PBEsol gives Cr substituting for Pt (site 2 of 2) in FePt3 (P4/mmm) (1 in 24) (remark: doubtful: the run may have ended in a false, metastable or unconverged electronic or spin state) a ΔE$_{sub}$ of 0.24 eV.
LAK predicts that Sn substituting for Ge in Ge2As2Te5 (P-3m1) (1 in 8) (remark: doubtful: it includes the strain energy of another functional's geometry) has a ΔE$_{sub}$ of -0.36 eV.
r2SCAN-L gives Ag substituting for Cu in RuIrCuAl (P4mm) (1 in 8) (remark: doubtful: it includes the strain energy of another functional's geometry) a ΔE$_{sub}$ of 1.17 eV.
MS-PBEl predicts that a C dopant on a N site in Li2 N2 U1 (P$\bar{3}$m1, trigonal) (1 of 18 replaced) (remark: doubtful: it includes the strain energy of another functional's geometry) has a ΔE$_{sub}$ of 1.87 eV.
MS-PBEl predicts that a Pb dopant on a Zr site in Al4 C5 Zr2 (R$\bar{3}$m, rhombohedral) (1 of 6 replaced) (remark: doubtful: it includes the strain energy of another functional's geometry) has a ΔE$_{sub}$ of 7.13 eV.
PET-OMat-S (machine-learned potential) predicts that Hf substituting for Ta in Ta2Pt (I4/mcm) (1 in 16) has a ΔE$_{sub}$ of -0.44 eV.
OFR2 predicts that a Hf dopant on a Zr site (4-fold site) in Ge2 Zr3 (P4/mbm, tetragonal) (1 of 18 replaced) (remark: doubtful: it includes the strain energy of another functional's geometry) has a ΔE$_{sub}$ of 0.16 eV.
r2SCAN+rVV10 predicts that a Fe dopant on an Al site in Al1 Co1 Ni1 Pt1 (Cm, monoclinic) (1 of 9 replaced) (remark: doubtful: it includes the strain energy of another functional's geometry) has a ΔE$_{sub}$ of 0.36 eV.
rVV10 predicts that a Cl dopant on a S site (site 2 of 3) in Pd1 S6 Ta2 (C2/m, monoclinic) (1 of 18 replaced) has a ΔE$_{sub}$ of -0.08 eV.
SevenNet-0 (machine-learned potential) gives a Pt dopant on a Rh site in Nb1 Rh1 Si1 (Pnma, orthorhombic) (1 of 8 replaced) a ΔE$_{sub}$ of 0.06 eV.
r2SCAN predicts that a Fe dopant on a Cu site in Co2 Cu1 Ru1 (P4/mmm, tetragonal) (1 of 8 replaced) (remark: doubtful: it includes the strain energy of another functional's geometry) has a ΔE$_{sub}$ of 0.58 eV.
LDA gives Br substituting for Cl in Na3CrCl6 (P-31c) (1 in 24) (remark: doubtful: it includes the strain energy of another functional's geometry) a ΔE$_{sub}$ of 0.36 eV.
vdW-DF2 predicts that a vanadium dopant on a Cd site in Cd1 Hg2 Se1 Te2 (I$\bar{4}$m2, tetragonal) (1 of 5 replaced) (remark: doubtful: it includes the strain energy of another functional's geometry) has a ΔE$_{sub}$ of 0.71 eV.
HSE06 predicts that a Ga dopant on an Al site in Al1 Co2 Fe1 (Fm$\bar{3}$m, cubic) (1 of 8 replaced) (remark: doubtful: it includes the strain energy of another functional's geometry) has a ΔE$_{sub}$ of 0.61 eV.
r2SCAN+rVV10 gives a Se dopant on a Zn site in chalcopyrite ZnSiAs$_{2}$ (I$\bar{4}$2d, tetragonal) (1 of 10 replaced) a ΔE$_{sub}$ of 2.77 eV.
PET-OMat-S (machine-learned potential) predicts that an In dopant on a Ge site in Ge1 La1 Mn1 (P4/nmm, tetragonal) (1 of 8 replaced) has a ΔE$_{sub}$ of 1.31 eV.